Calculated properties

When Ag2CdSiS3Te (Pm) is calculated with r2SCAN0 (remark: doubtful: it includes the strain energy of another functional's geometry), the energy difference ΔE with respect to the Cm ordered configuration is -0.296 meV per atom.
We ran HSE06 on MgZnS2 (Cc) and found that its energy difference ΔE with respect to the Cm ordered configuration is 0.026 meV per atom.
When Sr2BiSbO2S3 (P-1) (P-1 ordering, 60% unlike pairs) is calculated with r2SCAN, the energy difference ΔE with respect to the Cm ordered configuration is -2.378 meV per atom.